Sc3VO6 (#146) by r2SCAN meta-GGA -> net spin moment 0.20 μB per atom
HfMn6Sn6 (#191), (10-11) facet, t_film = 8.2 Å by r2SCAN meta-GGA -> net spin moment 1.75 μB per atom